Calculated properties

formula, symmetry, theory, average volume per atom [Å³/atom]
Ga2Te5, Cmc21, r²SCAN+D3(BJ), 32.3